Computed values

Q: What does DFT (PBE) give for cubic BaTiO3 [Pm-3m]?
A: The enthalpy of formation is -3.08 eV/atom.
When BaTiO3 (P4mm) is measured, the formation enthalpy is -1659.8 kJ/mol (298 K).

Q: What does GLLB-SC give for hexagonal WMoSe₄ [P-6m2, No. 187] ((0001) plane strained biaxially by +2%)?
A: The hole conductivity effective mass (directional harmonic mean) is 0.852 m_e.

Q: What does DFT (PBEsol) give for CaCl2-type calcium bromide [Pnnm, No. 58]?
A: The electron effective mass is 0.78 m_e.

Q: What does RPBE+D4 give for luzonite-type Ga₃AlAs₄?
A: The hole conductivity effective mass (directional harmonic mean) is 0.149 m_e.

Q: What does DFT-LDA give for tetragonal CsLiTeO₄ [I-4, No. 82]?
A: The electron effective mass is 0.65 m_e.

Task: estimate the r2SCAN+D3(BJ) result for Cu3PSb [Pmm2].
Answer: density of states N(E) averaged over approximately EF ± 0.2 eV 0.337 states/eV per atom

Task: estimate the Tersoff (force field) result for orthorhombic SiGe₇ [Pmm2, No. 25].
Answer: volume per atom 22.3 Å³ per atom

Task: estimate the DFT (PBEsol) result for Sc2AlBiO6 [R3] (remark: doubtful: it includes the strain energy of another functional's geometry).
Answer: enthalpy of formation -2.74 eV/atom